{"formula": "Bi1 Lu1 Se2(01-12)", "sg": "R-3m", "xc": "r2SCAN+rVV10", "E_surf [J/m^2]": 0.30}
{"formula": "Al1 Cu6 Si1(201)", "sg": "Pmm2", "xc": "DFT (r2SCAN)", "E_surf [J/m^2]": 1.37}
{"formula": "Ba2 F24 Ga4 Mg7 Rb2(01-12)", "sg": "P-3m1", "xc": "DFT (r2SCAN)", "E_surf [J/m^2]": 0.49}
{"formula": "Sr4Si4C3", "sg": "P21", "case": "(100) surface", "xc": "DFT (r2SCAN)", "E_surf [J/m^2]": 0.55}
{"formula": "Ba4 Pt1 Sb2(103)", "sg": "I-42d", "xc": "r2SCAN+rVV10", "remark": "may be polar", "E_surf [J/m^2]": 0.64}
{"formula": "Ba3 O5 S2 Sn2(310)", "sg": "I2_13", "xc": "r2SCAN+rVV10", "remark": "perhaps lowered by a distortion", "E_surf [J/m^2]": 0.68}
{"formula": "Ge4 Hf1 S6(12-32)", "sg": "R3c", "xc": "r2SCAN+rVV10", "remark": "perhaps lowered by a distortion", "E_surf [J/m^2]": 0.18}
{"formula": "CuCdBS3", "sg": "Cc", "case": "(011) surface", "xc": "r2SCAN+rVV10", "E_surf [J/m^2]": 0.58}
{"formula": "As8 Be2 Ga3 In1 Sn2(10-1)", "sg": "P2", "xc": "DFT (r2SCAN)", "remark": "may be polar", "E_surf [J/m^2]": 0.87}
{"formula": "Be5 C1 O5(601)", "sg": "Cm", "xc": "DFT (r2SCAN)", "remark": "may be polar", "E_surf [J/m^2]": 1.78}
{"formula": "iridium (Ir)", "case": "(110) surface", "xc": "DFT (r2SCAN)", "E_surf [J/m^2]": 3.10}
{"formula": "GeAs", "sg": "Fm-3m", "case": "(311) surface", "xc": "DFT (PBEsol)", "E_surf [J/m^2]": 0.66}